DFT results

non-crystalline SiOCN with 11 atom % H (represented by Si$_{40}$O$_{40}$N$_{18}$C$_{10}$H$_{14}$), reaction Si-O + NH3 → Si-NH2 + H-O of one molecule with one Si-O bond, attack on Si bonded to 4 O, cleaving one typical 1.64 Å bond to O that bridges 2 Si at 114° / rev-vdW-DF2 on r²SCAN+rVV10 geometries (remark: the same calculation in r2SCAN+rVV10 missed its lab check on reaction energies; the glass is a bond-switching model) / reaction energy (from the free gas and the empty glass, negative if favourable): 1.48 eV